Simulation summary

| formula | case | theory | remark | Arrhenius parameter E_a of molecular desorption at 250 °C [eV] | log10(k_des/s⁻¹) for molecular desorption at 150 °C | log10(k_des/s⁻¹) for molecular desorption at 250 °C | log10(k_des/s⁻¹) for molecular desorption at 350 °C |
|---|---|---|---|---|---|---|---|
| bare Ru(0001) surface | (benzene)(1,3-cyclohexadiene)ruthenium adsorbed on a full inhibitor layer of aniline (bound by aniline → C6H6N* + ½ H2; 1.9 per nm²), less one molecule per cell,, lateral cell area: 1.57 nm² | transition-state theory on rev-vdW-DF2//r2SCAN+rVV10 | not checked against measurements; with estimated vibrations | 2.55 | -12.3 | -6.4 | -2.5 |